Calculated properties

Q: What does HSE06 hybrid DFT give for antisite gallium on the nitrogen sublattice (Ga_{N}) in gallium nitride (charge +2, spin 1, about C3v symmetry, nucleus: Ga with 3 N at 1.90 to 1.92 Å and 1 Ga at 2.37 Å, 2.37 Å from the atom with the most spin, mean of 3 alike)?
A: The CQ(⁶⁹Ga) is 42.4 MHz, the nuclear quadrupole coupling asymmetry η is 0.20, the N↑ − N↓ in the atom's Voronoi cell is 0.174 electrons, the s-projected spin magnetization within the atom's PAW sphere is 0.014 electrons, the p contribution to the site's PAW-sphere spin magnetisation is 0.090 electrons and the Nd↑ − Nd↓ in the atom's PAW sphere is 0.022 electrons.

Task: estimate the r²SCAN on HSE06 geometries result for a pair made of a hydrogen interstitial and the indium vacancy (H_{i}–V_{In}) in IGZO [P2/m] (Ga and Zn ordered in rows, charge -1, spin 1/2, on the In site with 6 O at a mean 2.19 Å, about Cs symmetry, nucleus: Ga with 5 O at 1.87 to 2.20 Å, 4.63 Å from the atom with the most spin, mean of 2 alike).
Answer: CQ(⁶⁹Ga) -7.85 MHz and N↑ − N↓ in the atom's Voronoi cell 0.000 electrons

Task: estimate the DD-PBE0 on HSE06 geometries result for a pair made of the gallium vacancy and a fluorine-for-oxygen substitution (V_{Ga}–F_{O}) in monoclinic gallium oxide (charge 0, spin 1, on the Ga site with 4 O at a mean 1.84 Å and the O site with 3 Ga at a mean 1.91 Å, about C1 symmetry, nucleus: Ga with 6 O at 1.89 to 2.03 Å, part of the defect, 3.69 Å from the atom with the most spin).
Answer: CQ(⁶⁹Ga) 17.5 MHz and N↑ − N↓ in the atom's Voronoi cell -0.011 electrons